Computed values

## TiN(111), with a full layer of F in the places of the next N, surface Ti atom (bonded to 6 N; 3.6 Å below the surface's top heavy atom; one of 12 alike)
r2SCAN ΔSCF on r2SCAN+rVV10 geometries results
remark: its lab check passed, but had no case like this; an idealized termination; its calibration, in a metal, may not carry over
E<sub>B</sub>(Ti 2p3/2) (E<sub>F</sub> = 0, calibrated to one experimental line): 454.68 eV